r²SCAN predicts that pyrochlore Tl2Ge2O7 has a bulk modulus of 208 GPa. r2SCAN+rVV10 predicts that a hexagonal Zn(0001)/cubic ZnSe(110) stack has a shortest distance across of 2.60 Å and an interface dipole of -0.417 eV.